Calculated properties

With DFT (r2SCAN), we obtain for orthorhombic ScRh3Ga2 (Cmmm, #65) an elastic stiffness constant C44 of 92.5 GPa, an elastic stiffness constant C55 of 81.7 GPa and an elastic stiffness constant C66 of 104 GPa.